Q: What does TASK give for orthorhombic Ba4SrAu2S4O4 in No. 71?
A: The conduction-band effective mass is 0.47 m0.

Q: What does WC give for hexagonal YTiPt4Al2 in No. 187?
A: The density of electronic states g(E) within roughly 0.2 eV on either side of the Fermi level is 0.656 states/eV per atom.